First-principles data

With DFT (PBEsol), we obtain for CsK3Au2Bi2 [Pm, No. 6] a lowest zone-center optical phonon frequency (negative if imaginary) of 22.56 cm⁻¹. With DFT (PBEsol), we obtain for AuInI4 [I-4, No. 82] a lowest zone-center optical phonon frequency (negative if imaginary) of 20.11 cm⁻¹. With DFT (r2SCAN), we obtain for Hf2N2S [P-3m1] a lowest zone-center optical phonon frequency (negative if imaginary) of 122.5 cm⁻¹, a lattice thermal conductivity at 300 K, averaged over x, y and z of 14.36 W/(m K), a phonon thermal conductivity perpendicular to the c-axis at 300 K of 17.03 W/(m K), a lattice contribution to the c-axis thermal conductivity at 300 K of 9.008 W/(m K) and a κl,avg (300 K, no isotope scattering) of 14.55 W/(m K). Calculations on Mn2Sn [I4/mmm] with HISS (remark: doubtful) yield a lowest zone-center optical phonon frequency (negative if imaginary) of 116.6 cm⁻¹.